Within r²SCAN+rVV10, one He atom on free-standing graphene with a divacancy whose 4 rim atoms are replaced by O (at the transition state for passing through) is found to have a deformation energy E_def of the sheet of 0.12 eV and a net magnetic moment of 0.00 μ_B.